DFT results

monoclinic Ru$_{2}$Ti$_{2}$CN (Pm) was studied in r2SCAN meta-GGA, where its average distance from the Ru site to its 3 nearest neighbors equals 2.048 angstrom.